Calculated properties

According to r²SCANh, tetragonal ordered In0.5Al0.5P [P-4m2] has an average volume per atom of 23 Å3/atom.

At the HSE06 level, alfredopetrovite (Al2(SeO3)3·6H2O) shows a calculated band-gap energy of 6.4 eV.

At the r2SCAN level, monoclinic PbLa4I5 [C2/m] shows a density ρ of 5.62 g/cc, a formation energy ΔEcp relative to the most competing phases of 14 meV/atom, an E_coh per atom of 3.92 eV per atom and a density of states at the Fermi level of 0.56 per eV per atom.

According to PBE, rhombohedral AgBi3Te3S2 [R3m] has an E_f of -0.2 eV per atom.

According to PBEsol, rhombohedral UMo4Ir15 [R-3m] (compare: mixture) has a PBEsol equilibrium volume of 14.58 Å3/atom and a PBEsol formation enthalpy ΔHf at 0 K of -0.362 eV per atom.

At the r²SCAN+rVV10 level, orthorhombic Y(BH4)Br2 [I222] shows a calculated band-gap energy of 3.6 eV.

According to PBE, LiNiN [P-6m2] has a total magnetic moment per atom of 0.0 μ_B/atom.

According to r²SCAN+rVV10, orthorhombic CuFeI3 [C2221] has a modulus of rigidity of 11 GPa and a Young's modulus E of 27 GPa.